Computed values

| Formula | Symmetry | System | Functional | Remark | Result |
|---|---|---|---|---|---|
| PdAu4 | C2/m, no. 12 | biaxially strained by +1.5% in the (010) plane | EAM (force field) | - | total energy per atom referenced to zero strain 4.181 meV per atom; mean biaxial stress (tension positive) 2.687 GPa |
| HfSSe | R3m | +2% uniaxial strain along [1-100] | PET-MAD-S 1.6 (machine-learned potential) | - | total energy per atom referenced to zero strain 2.100 meV per atom; uniaxial normal stress (compression negative) 1.421 GPa |
| WTiO4 | Pmmm, no. 47 | biaxially strained by +3% in the (100) plane | r²SCAN | doubtful | total energy per atom referenced to zero strain 24.08 meV per atom |
| Ti3PtSi4 | Pm | -4.5% uniaxial strain along [001], other dimensions held | MACE-MPA-0 (machine-learned potential) | - | total energy per atom referenced to zero strain 14.40 meV per atom; uniaxial normal stress (compression negative) -7.714 GPa |
| Cd2AsCl | P3m1, no. 156 | under uniaxial strain of +2% in the [0001] direction | GGA-PBE | - | total energy per atom referenced to zero strain 0.656 meV per atom; uniaxial normal stress (compression negative) 0.332 GPa |
| Nb2W3 | Fmmm, no. 69 | (001) in-plane biaxial strain of +3%, no out-of-plane cell relaxation | PET-MAD-S 1.6 (machine-learned potential) | - | total energy per atom referenced to zero strain 37.88 meV per atom; mean biaxial stress (tension positive) 11.46 GPa |
| Ba3ZrTi2O9 | P-3m1, no. 164 | applied [0001]–[1-100] shear of +3% | rigid-ion Morse (force field) | - | total energy per atom referenced to zero strain 3.052 meV per atom; shear stress τ 2.436 GPa |
| Al4Te2SeS | Pm, no. 6 | (100) in-plane biaxial strain of +1%, no out-of-plane cell relaxation | PET-OMat-S (machine-learned potential) | - | total energy per atom referenced to zero strain 1.151 meV per atom; mean biaxial stress (tension positive) 0.619 GPa |
| Bi3SbSe3Te3 | Cm, no. 8 | biaxially strained by +3% in the (001) plane | MACE-MPA-0 (machine-learned potential) | - | total energy per atom referenced to zero strain 3.021 meV per atom; mean biaxial stress (tension positive) 0.432 GPa |
| GeSiN2O | Cm | -1.5% uniaxial strain along [010] | GGA-PBE | - | total energy per atom referenced to zero strain 2.051 meV per atom; uniaxial normal stress (compression negative) -3.024 GPa |
| GeC | - | atomically thin sheet, εxx = +1.6%, other strain components zero, x ∥ shortest lattice vector | revPBE+D3(BJ) | - | total energy per atom referenced to zero strain 5.257 meV per atom; uniaxial stress as force per unit width (positive for tension) 2.323 N/m |
| Cu2InAlS4 | I-4 | +2% biaxial strain in the (001) plane | PET-OMat-S (machine-learned potential) | - | total energy per atom referenced to zero strain 3.764 meV per atom; mean biaxial stress (tension positive) 1.473 GPa |
| ordered PbS0.5Se0.5 | R-3m, no. 166 | applied [1-100]–[0001] shear of +4.5% | MACE-MPA-0 (machine-learned potential) | - | total energy per atom referenced to zero strain 6.239 meV per atom; shear stress τ 1.563 GPa |
| α-Zn3P2 | - | biaxially strained by +1% in the (001) plane | PET-OMat-S+D3(BJ) (machine-learned potential) | - | total energy per atom referenced to zero strain 1.169 meV per atom; mean biaxial stress (tension positive) 1.019 GPa |
| CsCl-type MgPd | Pm-3m | +1% uniaxial strain along [001] | EAM (force field) | - | total energy per atom referenced to zero strain -0.081 meV per atom; uniaxial normal stress (compression negative) -0.149 GPa |
| YSc4AlN6 | P4mm | -1% biaxial strain in the (001) plane | MACE-MPA-0 (machine-learned potential) | - | total energy per atom referenced to zero strain 1.351 meV per atom; mean biaxial stress (tension positive) -2.327 GPa |